DFT results

compound & space group & functional & hole eff. mass (directional harmonic avg.) [m0] \\
\hline
trigonal Mo$_3$WS$_7$Te & P3m1, no. 156 & LDA & 1.028 \\